Simulation summary

We ran a mean-field microkinetic model on RPBE//rev-vdW-DF2 (worse than guessing on published processes) on thermal ALD of Cu on Cu(111) from Cu(P(CH3)3)(acac), then O2, then NH3 (doses: 10 Pa for 2 s then 100 Pa for 10 s then 100 Pa for 10 s, with 5 s purges, acac: acetylacetonate) (remark: this model missed its lab check; the model has no sink for the precursor's carbon, so any that stays limits growth; saturation is unsure, as dense layers rebuild the surface; no growth of Cu, with solid Cu2O favoured; that may be false, as this functional puts deposition too far uphill) and found that its net Cu deposition per ALD cycle at 100 °C is 0.00 atoms/nm².